PBEsol predicts that MgSc2Sn2 in P4/mbm has an electronic density of states near the Fermi level (within about 0.4 eV) of 0.523 states/eV per atom. r²SCAN gives In substituting for Mg (next to 2 Ag, 9 Mg and 3 Rh) in Mg3RhAg in C2/c (1 in 18) an electronic density of states near the Fermi level (within about 0.4 eV) of 0.366 states/eV per atom.